Calculated properties

HfMo2Mn [P1]
functional: r2SCAN meta-GGA
net magnetic moment μ: 0.09 μ_B/atom

HfFe9Ge4Si2Bi [R3m]
functional: r2SCAN meta-GGA
calculated bandgap energy: 0.00 eV

LiCu2AsO4 [I-42m]
functional: r²SCAN+U+rVV10
bulk modulus: 96 GPa

HfO(C2O4) [C2/c]
functional: r²SCAN+rVV10
net magnetic moment μ: 0.00 μ_B/atom